First-principles data

Formula, Space group, System, Theory, Remark, Result
fourth transition state in the aqueous cleavage of the Si-O bond of SiF3-OB(OH)2 (a cluster model of borosilicate glass) by acid hydrolysis with H3O⁺, -, "3 further explicit waters, etchant at 1 mol/L, associative path; at this point: Si-O breaks", ωB97M-V/SMD//B3LYP-D4, -, Si-O Wiberg bond order (bond to the leaving group) 0.15; intrinsic atomic orbital charge on the central Si 2.11 e; intrinsic atomic orbital charge on the leaving O -0.72 e
cubic O3Y2, Ia-3, "pair made of a Si-for-Y substitution and a Si-for-Y substitution, in its lowest form at each charge", HSE, not checked against measurements, "change in formation energy at a hydrostatic volume change of -1.5% (charge +2, Fermi level at the valence band top) -358 meV; change in formation energy at a hydrostatic volume change of +1.5% (charge +2, Fermi level at the valence band top) 326 meV; change in formation energy at -2% biaxial strain in the (001) plane in the most favourable orientation (charge +2, Fermi level at the valence band top) -674 meV; change in formation energy at +2% biaxial strain in the (001) plane in the most favourable orientation (charge +2, Fermi level at the valence band top) 252 meV; change in formation energy at -1% strain under uniaxial stress along [110] in the most favourable orientation (charge +2, Fermi level at the valence band top) -153 meV; change in formation energy at +1% strain under uniaxial stress along [110] in the most favourable orientation (charge +2, Fermi level at the valence band top) -9 meV"
the reaction CH3CH2I* → CH3CHI* + H* on Mo(110) precovered with 2.3 acac per nm², -, "1.75 nm² cell, acac: acetylacetonate", optB88-vdW//rev-vdW-DF2, the same calculation in rev-vdW-DF2 missed its lab check on clean surfaces' barriers; the layer has a lower arrangement that the search missed; the clean surface's value is doubtful; the clean surface's cell may differ in width, "energy of the transition state less that on the clean surface, both relative to the gas 0.98 eV"
hydrogen-passivated germanium (110) surface outside the reaction site, -, "reaction Si3H8(g) → Si3H7* + H* (dissociative adsorption) at two bonded surface atoms (bare Ge and bare Ge), 1.36 nm² cell", transition-state theory on rev-vdW-DF2//r2SCAN+rVV10, r2SCAN+rVV10 missed its lab check on barriers; a lower path may exist, "log10 of the rate of crossing the barrier in s⁻¹ (from the gas at 1 Torr, per free site, 300 °C) -4.2; log10 of the rate of crossing the barrier in s⁻¹ (from the gas at 1 Torr, per free site, 400 °C) -3.5; log10 of the rate of crossing the barrier in s⁻¹ (from the gas at 1 Torr, per free site, 500 °C) -3.0; log10 of the rate constant of crossing the barrier in s⁻¹ (from the adsorbed state, 300 °C) 4.0; log10 of the rate constant of crossing the barrier in s⁻¹ (from the adsorbed state, 400 °C) 5.2; log10 of the rate constant of crossing the barrier in s⁻¹ (from the adsorbed state, 500 °C) 6.0"
2H-WSe2, P63/mmc, "Ti on W's site, net spin 0 μB at charge 0 and 1 μB at charge -1", DD-r2SCAN, the spin is unsure; such values missed their lab check, vertical emission energy if radiative (electron capture at charge 0) 1.22 eV; vertical photoionization energy (electron release from charge -1) 1.23 eV; vertical emission energy if radiative (hole capture at charge -1) 0.21 eV; vertical photoionization energy (hole release from charge 0) 0.23 eV
S on C's site with added H near the interface of SiO2 on 4H-SiC(11-20), -, 2.2 Å into the 4H-SiC from interface 1, HISS, one site in one model; the same calculation in HSE06 missed its lab check, transition level above valence band of 4H-SiC (+1/-1) 3.30 eV
amorphous indium gallium oxide with an atomic In:Ga ratio of 1:5, -, "O atom (bonded to 1 In and 2 Ga; 3.30 Å from the defect) at interstitial H (charge -1; as a hydroxyl; nearest metals Ga at 2.6 Å, Ga at 2.6 Å, Ga at 2.8 Å, Ga at 2.8 Å and In at 3.0 Å)", HSE06 on r2SCAN geometries, "such values missed their lab check; a learned potential made the glass; the structure isn't a minimum in HSE06; metals trap two of the electrons, and in HSE06 such forms are almost never as stable as charge +1; includes a lasting rearrangement of the glass", quadrupole coupling C_Q of ¹⁷O 6.48 MHz
wurtzite GaN, -, "Nb-for-Ga substitution, charge +1, spin 1/2, about C1 symmetry, nucleus: Ga with 4 N at 1.93 to 1.98 Å, 3.16 Å from the atom with the most spin", PBEsol on HSE06 geometries, -, quadrupole coupling eQVzz/h of ⁶⁹Ga 15.4 MHz; net spin on the atom (in its Voronoi cell) 0.009 electrons
Al(N(CH3)2)(hfac) adsorbed on Al/Cu-terminated η2-CuAl(001) (axes b < c < a), -, hfac: hexafluoroacetylacetonate, rev-vdW-DF2, -, net Bader charge on the adsorbate -1.51 e; work function change on adsorption (one adsorbate per 1.48 nm²) -0.05 eV; highest harmonic wavenumber of the adsorbate 3105 cm-1
second saddle point on the path by which HF and H3O⁺ together cleave the In–O bond of the In2O3 model compound InCl2(H2O)-OIn(OH)2(H2O) in water, -, "3 further explicit waters, etchant at 1 mol/L, its parts already together, a path on which the metal first binds the new group; at this point: In-O breaks", B3LYP-D4/C-PCM, -, In-O distance (bond to the leaving group) 3.079 Å; magnitude of the imaginary frequency 84 cm-1
a-InGaZnO (In:Ga:Zn = 1:3:6), -, "Ga atom (bonded to 4 O; 3.78 Å from the defect) at an O vacancy with one H 2.9 Å away (charge -1; as H on metal; the missing O was bonded to 1 Ga and 2 Zn; the metals nearest to the vacant site are Ga at 1.5 Å, Zn at 1.7 Å, Zn at 1.8 Å, Zn at 2.7 Å and Ga at 3.3 Å)", HSE06 on r2SCAN geometries, "such values missed their lab check; a learned potential made the glass; metals trap two of the electrons, and in HSE06 such forms are almost never as stable as charge +1", quadrupole coupling C_Q of ⁷¹Ga -8.1 MHz
"pyridine adsorbed on hydroxylated α-Al2O3(0001), with 5.1 terminal OH and 5.1 bridging OH per nm²", -, "coverage 0.73 per nm², intact", r2SCAN+rVV10, a bond of the surface opens, deformation energy of the surface 1.29 eV; deformation energy of the adsorbate 0.05 eV; interaction energy of the deformed adsorbate and surface -2.77 eV; nonlocal dispersion term of the adsorption energy -0.41 eV
"TiN(111), with a full layer of NH in the places of the next N", -, "N atom (bonded to 2 H, and to Ti of the surface) of intact adsorbed NH2, coverage 1.08 per nm²", r2SCAN on r2SCAN+rVV10 geometries, "an idealized termination; at best metastable, as a reacted form is lower; a bond of the surface opens; the hole is probably overscreened in this small cell", "Bader charge of N (with the core hole, counting its charge) -1.35 e; adsorbate's gain of Bader electrons with the core hole (which overstates the charge transfer) 0.66"
reaction Al(CH3)2(Cp)* → Al(CH3)2* + (Cp)* on Al-terminated Ni2Al3(10-11), -, -, RPBE//rev-vdW-DF2, "an adsorbate's ring lies on the surface, and has nearly left its metal; the top lies below the separated reactants or products", activation barrier from the adsorbed reactant -0.09 eV
the reaction Ta(CH3O)4(NH2)* → Ta(CH3O)4(NH)* + H* on N-terminated ε-TaN(10-11), -, -, RPBE//rev-vdW-DF2, a bond is so stretched that an adsorbate may be little more than its pieces, activation barrier from the adsorbed reactant 0.83 eV
Si4O5N2 on Si(001), -, "O atom (bonded to 2 Si at 1.60 to 1.61 Å with an angle of 164°; 3.5 Å from the defect's centre; 0.6 Å into the amorphous Si4O5N2 from the interface) at a Si dangling bond (backed by three Si, a model of the Pb1 centre) with added SH (charge 0; 0.4 Å into the Si from the interface) in a stack", HSE, one small model of the interface, intrinsic-atomic-orbital (IAO) charge of O (ground state) -0.90 e